Computed values

r²SCAN predicts that orthorhombic AgS3SrY (Cmcm) has an electron effective mass m* of 0.78 m_0.
r2SCAN+rVV10 gives monoclinic F4H2Sn (Cc) an electron effective mass m* of 1.60 m_0.
r²SCAN gives orthorhombic Ag2BS4Sb (Pmn2_1) an electron effective mass m* of 0.60 m_0.
r2SCAN+rVV10 gives monoclinic C4H7N9 (P2_1/c) an electron effective mass m* of 7.20 m_0.
r2SCAN+rVV10 predicts that orthorhombic AlFr2LiP2 (Ibam) has an electron effective mass m* of 0.27 m_0.
r²SCAN gives tetragonal Ga4MnS8Zn (P-4) an electron effective mass m* of 0.70 m_0.
r2SCAN+U gives tetragonal F6KMnRb2 (I4/m) an electron effective mass m* of 12.00 m_0.
r2SCAN+U gives monoclinic Cl6K2TlU (C2/m) an electron effective mass m* of 1.50 m_0.